## Hf₆PbS₂₄Sb₄Ta₂ (P-31m)
r2SCAN results
net moment: 0.00 μB per atom

## ordered Rb₀.₅K₀.₂₅Na₀.₂₅CaI₃ (C2/m)
r2SCAN+rVV10 results
density: 3.56 g/cm³
cohesive energy: 3.25 eV/atom

## As₂FeGaO₈ (I-4), neutral oxygen-site vacancy
r2SCAN+U results
change of the net moment by a vacancy: 0.00 μB

## TiPd4Zn3 (I4/mmm)
r2SCAN results
bulk modulus: 164 GPa